Simulation summary

La₄SeS₃F₄ in Fmm2
functional: r2SCAN
mean Se–neighbor distance (12 nearest neighbors): 3.157 Å